Calculations on a surface Ru atom (bonded to 6 Al and 4 Ru, and to 2 C of the adsorbate; 0.2 Å above the adsorbate-free surface's top heavy atom; one of 2 alike) beside reacted Mo(CO)6 (split into C5MoO5 (on Al and Ru) and CO (on Al and Ru)) on RuAl(110) (clean surface) (coverage 1.00 per nm²) with RPBE ΔSCF on r2SCAN+rVV10 geometries (remark: its lab check passed, but had no case like this; other products may be lower) yield an E_B(Ru 3d5/2) − E_B(substrate Ru 3d5/2) of 0.43 eV.